DFT results

tetragonal Ta2WSi2 (space group No. 127), V_W (q = 0), 30 atoms per supercell, pure elements as reference
functional: PET-OMAD-S (machine-learned potential)
formation energy: 1.9 eV

cubic ordered LaIn0.5Ga0.5 (space group No. 225), (110) surface, 13.5 Å thin film
functional: DFT (PBEsol)
work function: 3.2 eV